When the (001) surface of MnFe2Ni3 (P2/m) (18.2 Å film) is calculated with PBEsol, the work function is 5.0 eV.
When W3MoS2O6 (Cm) is calculated with PBE+D3(BJ), the average bond length from S to its 3 closest atoms is 2.379 angstrom and the average bond length from O to its 3 closest atoms is 2.057 angstrom.